Crystal & Symmetry & System & measured & Functional & Remark & Electron affinity [eV] \\
\hline
lead monoselenide & Cmcm & 2D slab, number of layers: 3 & PbSe (Fm-3m): electron affinity = 4.2 eV & rev-vdW-DF2 & - & 3.68 \\
tin silicide SnSi$_{2}$ & Imma & (110) slab, H-terminated 9.7 Å slab & - & PBE & - & 3.63 \\
indium gallium oxide InGaO$_{3}$ & R$\bar{3}$ & (0001) slab, film 18.6 angstroms in thickness & - & HSE06@PBE & - & 3.89 \\
Ga$_{5}$P$_{3}$As$_{2}$ (11$\bar{2}$0) & R3m & film 4.0 angstroms in thickness & - & PBE & - & 3.67 \\
aluminium oxide & - & film with its surfaces parallel to the (0001) planes, t ≈ 11 Å, outermost Al atoms replaced with Y & - & PBE & - & 1.18 \\
1T-stannic selenide & - & 2D slab, number of layers: 3 & SnSe2 (P-3m1): electron affinity = 5.18 eV (n-type) & HSEsol & - & 5.27 \\
BiSb3Te6 & Cm & sheet, 1 layer & - & PBE+D3(BJ) & - & 4.20 \\
3C-SiC & F-43m & (110) surface, 4.6 Å film, hydrogen-capped & - & PBEsol+D3 & - & 2.68 \\
CdBaAsF (100) & P4/nmm & film 6.6 angstroms in thickness & - & PBEsol & - & 2.95 \\
Ag$_{2}$GeS$_{3}$ (100) & Cmc2$_{1}$ & film 17.5 angstroms in thickness & - & PBEsol & - & 4.69 \\
Cd$_{2}$PI (11$\bar{2}$0) & R3m & film 8.7 angstroms in thickness & - & r²SCAN & - & 3.71 \\
WMoO6 & Pm & sheet, 2 layers & - & PBE & doubtful & 7.00 \\